First-principles data

| Compound | Symmetry | System | Theory | Result | measured |
|---|---|---|---|---|---|
| WNi6In | P-3m1 | - | r²SCAN | theoretical density 11.21 g/cm³; energy relative to competing phases 62 meV per atom; cohesive energy (E_coh) 4.82 eV/atom; Fermi-level density of states 0.56 per eV per atom | - |
| BeCo47Si23B | Pm, #6 | - | r²SCAN | theoretical density 7.65 g/cm³; energy relative to competing phases 31 meV per atom; cohesive energy (E_coh) 5.01 eV/atom; Fermi-level density of states 0.47 per eV per atom | - |
| Ti8N5 | Pmm2, #25 | spin polarization neglected | r²SCAN | theoretical density 4.99 g/cm³; cohesive energy (E_coh) 6.33 eV/atom; Fermi-level density of states 0.517 per eV per atom | - |
| MgSiTe3 | P-1 | - | r2SCAN+rVV10 | theoretical density 4.99 g/cm³; energy relative to competing phases 100 meV per atom; cohesive energy (E_coh) 3.20 eV/atom; Fermi-level density of states 0.60 per eV per atom | - |
| Ba3Y4O9 | R32 | - | r²SCAN | theoretical density 5.55 g/cm³; energy relative to competing phases 24 meV per atom; cohesive energy (E_coh) 6.47 eV/atom | - |
| ordered Ge0.5Si0.5 | P2_1, #4 | - | r²SCAN | theoretical density 3.91 g/cm³; energy relative to competing phases 8 meV per atom; cohesive energy (E_coh) 4.27 eV/atom | - |
| Li2IrO3 | P21/m | - | r²SCAN | theoretical density 7.92 g/cm³; energy relative to competing phases -2 meV per atom; cohesive energy (E_coh) 4.69 eV/atom | - |
| hcp hafnium | P6_3/mmc, #194 | - | r²SCAN | theoretical density 13.26 g/cm³; energy relative to competing phases 0 meV per atom; cohesive energy (E_coh) 6.36 eV/atom; Fermi-level density of states 0.62 per eV per atom | density = 13.3 g/cm³ (α), cohesive energy = 6.35 eV per atom (0 K) |
| LaCo4Si3P9 | R3 | - | r2SCAN+rVV10 | theoretical density 5.12 g/cm³; energy relative to competing phases 15 meV per atom; cohesive energy (E_coh) 4.78 eV/atom | - |
| Zr5CN4 | C2/m, #12 | - | r²SCAN | theoretical density 7.09 g/cm³; energy relative to competing phases 4 meV per atom; cohesive energy (E_coh) 7.30 eV/atom; Fermi-level density of states 0.29 per eV per atom | - |
| Au6HfY | P2_1/m, #11 | - | r²SCAN | theoretical density 15.95 g/cm³; energy relative to competing phases 8 meV per atom; cohesive energy (E_coh) 4.50 eV/atom; Fermi-level density of states 0.34 per eV per atom | - |
| Y3AlO6 | P21/c | - | r²SCAN | theoretical density 5.36 g/cm³; energy relative to competing phases 109 meV per atom; cohesive energy (E_coh) 6.95 eV/atom | - |
| Hf9Si8N16 | C2/m, #12 | - | r²SCAN | theoretical density 8.28 g/cm³; energy relative to competing phases 144 meV per atom; cohesive energy (E_coh) 6.57 eV/atom; Fermi-level density of states 0.15 per eV per atom | - |
| CsC8Te | P-1, #2 | - | r2SCAN+rVV10 | theoretical density 3.41 g/cm³; energy relative to competing phases 39 meV per atom; cohesive energy (E_coh) 6.68 eV/atom; Fermi-level density of states 0.08 per eV per atom | - |
| V3Ca3Sr2O13 | P-1, #2 | - | r2SCAN+U | theoretical density 3.68 g/cm³; energy relative to competing phases 6 meV per atom | - |
| In31GdO48 | P1, #1 | - | r²SCAN | theoretical density 6.99 g/cm³; energy relative to competing phases 52 meV per atom; cohesive energy (E_coh) 4.54 eV/atom | - |
| Sc2ON | I4_1/amd, #141 | - | r²SCAN | theoretical density 4.46 g/cm³; cohesive energy (E_coh) 6.68 eV/atom; Fermi-level density of states 0.256 per eV per atom | - |
| alpha-AgGaO2 | R-3m | - | r²SCAN | theoretical density 7.27 g/cm³; energy relative to competing phases -63 meV per atom; cohesive energy (E_coh) 4.27 eV/atom | - |
| IrY3O | Cmcm, #63 | - | r²SCAN | theoretical density 7.76 g/cm³; energy relative to competing phases 82 meV per atom; cohesive energy (E_coh) 6.15 eV/atom; Fermi-level density of states 0.59 per eV per atom | - |
| indium monoselenide | R-3m, #166 | - | r2SCAN+rVV10 | theoretical density 5.44 g/cm³; energy relative to competing phases -38 meV per atom; cohesive energy (E_coh) 3.32 eV/atom | InSe (phase not stated): density = 5.55 g/cm³ |
| Hf3Sb2 | I4/mmm, #139 | - | r²SCAN | theoretical density 11.28 g/cm³; energy relative to competing phases 163 meV per atom; cohesive energy (E_coh) 5.24 eV/atom; Fermi-level density of states 0.42 per eV per atom | - |
| Cu2Nd2O5 | Pbam, #55 | - | r²SCAN | theoretical density 7.66 g/cm³; energy relative to competing phases 31 meV per atom | - |
| CuLu2LiSe4 | Pm, #6 | - | r2SCAN+rVV10 | theoretical density 6.76 g/cm³; energy relative to competing phases 35 meV per atom; cohesive energy (E_coh) 4.81 eV/atom | - |
| ReTl2O6 | P4_2/mnm, #136 | - | r²SCAN | theoretical density 9.51 g/cm³; energy relative to competing phases 174 meV per atom; cohesive energy (E_coh) 4.35 eV/atom; Fermi-level density of states 0.07 per eV per atom | - |
| CuPS | Pnma, #62 | - | r²SCAN | theoretical density 4.05 g/cm³; energy relative to competing phases 3 meV per atom; cohesive energy (E_coh) 3.71 eV/atom | - |
| Nb4Cu4AgCs10SbTe20 | C2, #5 | - | r²SCAN | theoretical density 4.78 g/cm³; energy relative to competing phases 18 meV per atom; cohesive energy (E_coh) 3.26 eV/atom | - |
| LaYCu6Ga4Rh4O24 | Fd-3 | - | r²SCAN | theoretical density 7.01 g/cm³; energy relative to competing phases 22 meV per atom; cohesive energy (E_coh) 4.84 eV/atom | - |
| ordered Ca2Ge0.5Si0.5 | Pmc2_1, #26 | - | r2SCAN+rVV10 | theoretical density 2.64 g/cm³; energy relative to competing phases 0 meV per atom; cohesive energy (E_coh) 3.60 eV/atom | - |
| CuNiAsO4 | P-1 | - | r2SCAN+U | theoretical density 4.60 g/cm³; energy relative to competing phases 45 meV per atom | - |
| Ni4Co4Mn4GeSi3 | P4mm, #99 | - | r²SCAN | theoretical density 7.74 g/cm³; energy relative to competing phases 22 meV per atom; cohesive energy (E_coh) 4.71 eV/atom; Fermi-level density of states 0.31 per eV per atom | - |
| MgY2SiO6 | P2_1/c, #14 | - | r²SCAN | theoretical density 5.24 g/cm³; energy relative to competing phases 66 meV per atom; cohesive energy (E_coh) 6.61 eV/atom | - |
| Sr3B2N4 | Cmmm, #65 | - | r²SCAN | theoretical density 3.80 g/cm³; energy relative to competing phases 17 meV per atom; cohesive energy (E_coh) 5.37 eV/atom | Sr3B2N4 (α, cubic, Im-3m): density = 3.8 g/cm³ (calculated from X-ray cell) |